At the DFT (PBEsol) level, tetragonal BaTaRuAs$_2$ (I-4m2) shows a DOS near E$_F$ (about ±0.2 eV) of 0.577 states/eV per atom, a shear modulus (VRH average) of 25.06 GPa, an E$_{VRH}$ of 68.71 GPa, a stiffness matrix element C11 of 134.7 GPa, a stiffness matrix element C12 of 85.48 GPa and a stiffness matrix element C13 of 65.22 GPa.